DFT results

Sc2RuFeO6 (R3) by vdW-DF-cx (remark: doubtful: it includes the strain energy of another functional's geometry) => energy of formation -2.48 eV/atom
BiTiAl₂O₆ (R3, rhombohedral) by PBEsol => energy of formation -2.45 eV/atom
Zr₃S₄Se₂ (P3m1, trigonal) by LDA => energy of formation -1.68 eV/atom
PdAuCu₂Sn₂ (Cmcm, orthorhombic) by PET-OMAD-S (machine-learned potential) => energy of formation -0.20 eV/atom
α-Mg₃Bi₂ by AM05 => energy of formation -0.20 eV/atom; vs experiment: formation enthalpy = -132 kJ/mol, or -0.273 eV/atom (298 K, Knudsen effusion mass spectrometry)
Sc₃In₂N₅ (Immm, orthorhombic) by r2SCAN => energy of formation -1.26 eV/atom
SnMgS2 (P4mm) by rev-vdW-DF2 => energy of formation -0.80 eV/atom
Co₂AlSb (Pmn2₁, orthorhombic) by MACE-MPA-0 (machine-learned potential) => energy of formation -0.16 eV/atom
CdGeS₂ (I4/mcm, tetragonal) by SevenNet-0 (machine-learned potential) (remark: doubtful: it includes the strain energy of another functional's geometry) => energy of formation -0.15 eV/atom
Pb₄S₃Te (Cm, monoclinic) by PBEsol => energy of formation -0.36 eV/atom
Ba₂CuS₃ (P6̄, hexagonal) by PBEsol => energy of formation -1.11 eV/atom
Lu2GaScO6 (P-6m2) by PBEsol (remark: doubtful: it includes the strain energy of another functional's geometry) => energy of formation -3.14 eV/atom
Al₃B₅Sb₈ (P3m1, trigonal) by PBE+D3(BJ) => energy of formation 0.42 eV/atom
Y₂GaAlN₄ (P3m1, trigonal) by MACE-MPA-0 (machine-learned potential) => energy of formation -1.06 eV/atom
Zr₄S₅TeSe₂ (Cm, monoclinic) by PBEsol => energy of formation -1.44 eV/atom
HfVS4 (P-3m1) by PBE (remark: doubtful: it includes the strain energy of another functional's geometry) => energy of formation -1.24 eV/atom